r²SCAN ΔSCF on r²SCAN+rVV10 geometries run on hydroxylated (0001) surface of α-Al₂O₃ with a bridging OH density of 15.3 nm⁻², Cl atom (in Cl3HOW; bonded to W; one of 3 alike) of the adsorbed product of the step O-WCl4* + H2O → O-WCl3(OH)* + HCl (earlier: WCl5 binds at O-H and loses Cl as HCl), coverage 0.73 × 10¹⁴ cm⁻² (remark: its lab check passed, but had no case like this; the product may have lower forms) finished: Cl 2p3/2 binding energy (referenced to the vacuum level of the adsorbate-free surface, calibrated to one measured line) = 202.14 eV
PBEsol ΔSCF on r²SCAN+rVV10 geometries run on hydroxylated (-111) surface of monoclinic HfO₂ with 2.3 terminal and 2.3 bridging OH groups per nm², Cl atom (bonded to Ga, and to Hf of the surface; one of 2 alike) of intact adsorbed GaCl3, coverage 0.76 × 10¹⁴ cm⁻² (remark: its lab check passed, but had no case like this) finished: Cl 2p3/2 binding energy (referenced to the vacuum level of the adsorbate-free surface, calibrated to one measured line) = 204.28 eV
r²SCAN ΔSCF on r²SCAN+rVV10 geometries run on α-SiO₂(0001) (quartz) with 9.7 geminal Si–OH groups per nm², Cl atom (bonded to Ga; one of 3 alike) of intact adsorbed GaCl3, coverage 0.70 × 10¹⁴ cm⁻² (remark: its lab check passed, but had no case like this) finished: Cl 2p3/2 binding energy (referenced to the vacuum level of the adsorbate-free surface, calibrated to one measured line) = 204.73 eV
r²SCAN ΔSCF on r²SCAN+rVV10 geometries run on bare silicon (111) in the adatom and rest-atom (2×2) reconstruction, Cl atom (bonded to Hf, and to Si of the surface) of intact adsorbed HfCl4, coverage 0.65 × 10¹⁴ cm⁻² (remark: its lab check passed, but had no case like this; the real surface's full reconstruction is left out; partly dissociated, with a bond stretched by over 18%; at best metastable, as a reacted form is lower) finished: Cl 2p3/2 binding energy (referenced to the vacuum level of the adsorbate-free surface, calibrated to one measured line) = 204.15 eV
r²SCAN ΔSCF on r²SCAN+rVV10 geometries run on dimerized (100) surface of Si₀.₅Ge₀.₅ with (2×1) periodicity and one chlorine atom adsorbed on each dimer atom, surface Cl atom (bonded to Si and Ge; 0.8 Å below the adsorbate-free surface's top heavy atom) beside intact adsorbed O2, coverage 0.82 × 10¹⁴ cm⁻² (remark: one random arrangement of the alloy; at best metastable, as a reacted form is lower; a bond of the surface opens) finished: Cl 2p3/2 binding energy (referenced to the vacuum level of the adsorbate-free surface, calibrated to one measured line) = 205.61 eV
r²SCAN ΔSCF on r²SCAN+rVV10 geometries run on bare W(110) surface, Cl atom (in Cl4W; bonded to W, and to 2 W of the surface) of reacted WCl6 (split into Cl4W (on W) and 2 × Cl (on W)), coverage 0.88 × 10¹⁴ cm⁻² (remark: its lab check passed, but had no case like this; other products may be lower) finished: Cl 2p3/2 BE (vs. EF, one-point calibration to experiment) = 199.43 eV
PBEsol ΔSCF on r²SCAN+rVV10 geometries run on hydroxylated wurtzite-phase ZnO(10-10) carrying 3.0 terminal and 3.0 bridging OH with 3.0 co-adsorbed H₂O per nm², Cl atom (in BCl2; bonded to B; accepting an H bond from O; one of 2 alike) of the adsorbed product of the step O-H* + BCl3 → O-BCl2* + HCl, coverage 0.75 × 10¹⁴ cm⁻² (remark: its lab check passed, but had no case like this; the product may have lower forms) finished: Cl 2p3/2 binding energy (referenced to the vacuum level of the adsorbate-free surface, calibrated to one measured line) = 203.66 eV
RPBE ΔSCF on r²SCAN+rVV10 geometries run on bare Cu(111) surface, Cl atom (bonded to 3 Cu of the surface) of the adsorbed product of the step WCl5 → WCl4* + Cl*, coverage 1.14 × 10¹⁴ cm⁻² (remark: its lab check passed, but had no case like this; may be in another magnetic state; the product may have lower forms) finished: Cl 2p3/2 BE (vs. EF, one-point calibration to experiment) = 198.19 eV
PBEsol ΔSCF on r²SCAN+rVV10 geometries run on bare cubic TaN(100), distorted, Cl atom (bonded to Al, and to Ta of the surface) of intact adsorbed AlMe2Cl, coverage 0.65 per nm² (remark: its lab check passed, but had no case like this; the thin slab distorts; the surface is metastable, as it has a lower form; the slab is probably too thin, so it may be 0.4 eV off) finished: Cl 2p3/2 BE (vs. EF, one-point calibration to experiment) = 200.15 eV
r²SCAN ΔSCF on r²SCAN+rVV10 geometries run on clean β-Ga₂O₃(010) slab, Cl atom (bonded to Hf; Cl-Hf 2.36 Å) of intact adsorbed HfCl4, coverage 0.73 × 10¹⁴ cm⁻² (remark: its lab check passed, but had no case like this; the surface is metastable, as it has a lower form; at best metastable, as a reacted form is lower; a bond of the surface opens) finished: Cl 2p3/2 binding energy (referenced to the vacuum level of the adsorbate-free surface, calibrated to one measured line) = 204.08 eV
RPBE ΔSCF on r²SCAN+rVV10 geometries run on bare Pd(111) surface, Cl atom (bonded to 3 Pd of the surface) of reacted ClF3 (split into Cl (on Pd) and 3 × F (on Pd)), coverage 0.95 × 10¹⁴ cm⁻² (remark: its lab check passed, but had no case like this; other products may be lower) finished: Cl 2p3/2 BE (vs. EF, one-point calibration to experiment) = 198.11 eV
r²SCAN ΔSCF on r²SCAN+rVV10 geometries run on bare Rh(111), Cl atom (bonded to W, and to Rh of the surface; one of 2 alike) of intact adsorbed WCl5, coverage 1.01 per nm² (remark: its lab check passed, but had no case like this; includes a rearrangement of the slab; may be in another magnetic state; at best metastable, as a reacted form is lower) finished: Cl 2p3/2 BE (vs. EF, one-point calibration to experiment) = 198.40 eV
r²SCAN ΔSCF on r²SCAN+rVV10 geometries run on bare Al(111) surface, Cl atom (bonded to 2 Al of the surface) of reacted ClF3 (split into Cl (on Al) and 3 × F (on Al)), coverage 0.91 × 10¹⁴ cm⁻² (remark: its lab check passed, but had no case like this; other products may be lower) finished: Cl 2p3/2 BE (vs. EF, one-point calibration to experiment) = 199.31 eV
HSE06 ΔSCF on r²SCAN+rVV10 geometries run on NH₂/H-terminated GaN(10-10) (one NH₂ on each top-layer Ga, one H on each top-layer N), Cl atom (no bond to the surface; accepting 5 H bonds from N) of reacted HCl (split into Cl (with no bond to the surface) and H (on N)), coverage 1.01 × 10¹⁴ cm⁻² (remark: its lab check passed, but had no case like this; other products may be lower) finished: Cl 2p3/2 binding energy (referenced to the vacuum level of the adsorbate-free surface, calibrated to one measured line) = 201.34 eV
RPBE ΔSCF on r²SCAN+rVV10 geometries run on clean Si-Co-Si trilayer-terminated CoSi₂(111), Cl atom (bonded to Ga, and to Si of the surface; one of 2 alike) of intact adsorbed GaCl3, coverage 0.91 × 10¹⁴ cm⁻² (remark: its lab check passed, but had no case like this; partly dissociated, with a bond stretched by over 18%; at best metastable, as a reacted form is lower) finished: Cl 2p3/2 BE (vs. EF, one-point calibration to experiment) = 198.71 eV
RPBE ΔSCF on r²SCAN+rVV10 geometries run on clean TiN(100) slab, Cl atom (in Cl2P; bonded to P, and to Ti of the surface; one of 2 alike) of reacted PCl3 (split into Cl2P (on Ti) and Cl (on Ti)), coverage 0.86 × 10¹⁴ cm⁻² (remark: its lab check passed, but had no case like this; other products may be lower) finished: Cl 2p3/2 BE (vs. EF, one-point calibration to experiment) = 199.51 eV
r²SCAN ΔSCF on r²SCAN+rVV10 geometries run on Ir(111), with a quarter layer of O in fcc hollows (2×2), Cl atom (bonded to In) of intact adsorbed InCl3, coverage 0.98 per nm² (remark: its lab check passed, but had no case like this; partly dissociated, with a bond stretched by over 18%) finished: Cl 2p3/2 BE (vs. EF, one-point calibration to experiment) = 197.73 eV
PBEsol ΔSCF on r²SCAN+rVV10 geometries run on bare (111) surface of cubic bixbyite In₂O₃, Cl atom (in ClH2Si; bonded to Si) of reacted SiH2Cl2 (split into ClH2Si (on O) and Cl (on In)), coverage 0.56 × 10¹⁴ cm⁻² (remark: its lab check passed, but had no case like this; other products may be lower) finished: Cl 2p3/2 binding energy (referenced to the vacuum level of the adsorbate-free surface, calibrated to one measured line) = 205.64 eV
r²SCAN ΔSCF on r²SCAN+rVV10 geometries run on clean MgO(100) slab, Cl atom (bonded to Ta, and to Mg of the surface; one of 4 alike) of intact adsorbed TaCl5, coverage 0.71 × 10¹⁴ cm⁻² (remark: its lab check passed, but had no case like this; a bond of the surface opens) finished: Cl 2p3/2 binding energy (referenced to the vacuum level of the adsorbate-free surface, calibrated to one measured line) = 203.62 eV